Crystal, Case, Theory, Remark, Result
neutral Mn atom interacting with a neutral Rb atom in vacuum, "lowest electronic state found, relative to the separate atoms", scalar-relativistic PBE0, not checked against measurements, interaction energy ΔE_int at 1.2 Å 50.23 eV; interaction energy ΔE_int at 1.3 Å 33.49 eV; interaction energy ΔE_int at 1.4 Å 22.62 eV; interaction energy ΔE_int at 1.5 Å 15.56 eV; interaction energy ΔE_int at 1.6 Å 10.99 eV; interaction energy ΔE_int at 1.8 Å 5.775 eV
neutral Ar atom interacting with a neutral Y atom in vacuum, "lowest electronic state found, relative to the separate atoms", scalar-relativistic PBE0, not checked against measurements, interaction energy ΔE_int at 0.25 Å 7688.4 eV; interaction energy ΔE_int at 0.3 Å 5040.9 eV; interaction energy ΔE_int at 0.35 Å 3509.5 eV; interaction energy ΔE_int at 0.4 Å 2509.7 eV; interaction energy ΔE_int at 0.45 Å 1783.9 eV; interaction energy ΔE_int at 0.5 Å 1301.7 eV
neutral Zn atom interacting with a neutral Y atom in vacuum, "lowest electronic state found, relative to the separate atoms", scalar-relativistic Hartree-Fock, not checked against measurements, interaction energy ΔE_int at 0.25 Å 11828.3 eV; interaction energy ΔE_int at 0.3 Å 7597.6 eV; interaction energy ΔE_int at 0.35 Å 5092.8 eV; interaction energy ΔE_int at 0.4 Å 3561.2 eV; interaction energy ΔE_int at 0.45 Å 2535.6 eV; interaction energy ΔE_int at 0.5 Å 1854.8 eV
neutral Cu atom interacting with a neutral W atom in vacuum, "lowest electronic state found, relative to the separate atoms", scalar-relativistic PBE0, "not checked against measurements; lacks spin-orbit coupling, which matters here", interaction energy ΔE_int at 1 Å 146.9 eV; interaction energy ΔE_int at 1.1 Å 89.93 eV; interaction energy ΔE_int at 1.2 Å 55.39 eV; interaction energy ΔE_int at 1.3 Å 34.30 eV; interaction energy ΔE_int at 1.4 Å 21.26 eV; interaction energy ΔE_int at 1.5 Å 13.06 eV